Crystal; Symmetry; Theory; Remark; Formation energy from the elements [eV per atom]
La2Ru2GeSi; No. 99; DFT-LDA; -; -0.74
Sr3Ga2As4; No. 15; DFT (PBEsol); -; -0.87
MnAgZnIn; No. 99; DFT-LDA; doubtful: it relaxed to a cell whose proportions differ from the given one's by over 8%; 0.12
Ca3SiO; No. 74; DFT (r2SCAN); -; -1.64
CsNa2SbSeS3; No. 8; PET-OMat-S (machine-learned potential); -; -0.83
BaCu4As2; No. 166; DFT (PBEsol); -; -0.35
K3InBr4; No. 139; DFT (r2SCAN); -; -1.76
Mg3ZnSeTe3; No. 8; DFT (PBEsol); -; -0.78
Nb2Si; No. 194; rSCAN; doubtful: it includes the strain energy of another functional's geometry; -0.38
Rh3In4; No. 65; OFR2; doubtful: it includes the strain energy of another functional's geometry; -0.43
Rb2HfF4Cl2; No. 12; DFT-LDA; -; -3.14
NbFeAs; No. 216; DFT (PBEsol); -; -0.60
Cu2SnGeO6; No. 25; DFT-LDA; "not the ground state; doubtful: it includes the strain energy of another functional's geometry"; -1.33
BaGaAlSe4; P4/nbm; r²SCAN+rVV10; -; -1.39
La3TaO7; No. 20; SevenNet-l3i5 (machine-learned potential); -; -3.39
Hf2VPt; No. 225; MACE-MPA-0 (machine-learned potential); -; -0.47
Cd6S3SeTe2; No. 12; DFT (PBEsol); -; -0.41
Cu3InRh2O6; No. 12; WC; doubtful: it includes the strain energy of another functional's geometry; -0.88
elpasolite Cs2NaLuF6; -; DFT (PBEsol); -; -3.32
CdBiO2Cl; No. 11; DFT (r2SCAN); -; -1.38
Ba2SrCaSe4; No. 10; DFT (r2SCAN); -; -2.34
Fe6AlGaSi4; No. 139; DFT (PBEsol); -; -0.55
MgYRhCu; No. 216; RPA@r²SCAN; -; -0.41
ZrRh2Au; No. 123; DFT (PBEsol); -; -0.70